Calculated properties

r2SCAN meta-GGA predicts that CdMgS2 [P-6m2] (remark: doubtful: it includes the strain energy of another functional's geometry) has a ΔHf of -0.95 eV/atom.
GGA-PBEsol predicts that SnSi7C8 [P3m1] has a ΔHf of -0.07 eV/atom.